DFT results

compound & symmetry & system & functional & remark & result \\
\hline
vanadium & - & film with its surfaces parallel to the (110) planes, ~11 Å thick, outermost V replaced by Mn & DFT-PBEsol & - & work function Φ 3.7 eV \\
CaO & I4/mmm & Na substituting for Ca, under +3% of biaxial strain in the (001) plane, 1 in 16 & DFT-PBE & - & lattice constant a 3.524 Å; lattice constant c 4.743 Å; average distance from the impurity site to the 6 nearest atoms 2.545 Å; relative change in volume per atom -0.152 % \\
GeBiSbTe4 & R3m, #160 & freestanding sheet, 1-layer-thick film & DFT (LDA) & - & ionization potential (IP) 5.2 eV \\
boron nitride & - & Si$_\text{N}$ center in a sheet, 1 of 16 replaced & HSE06@PBE & doubtful & E$_{vac}$ − E$_{CBM}$ 4.0 eV \\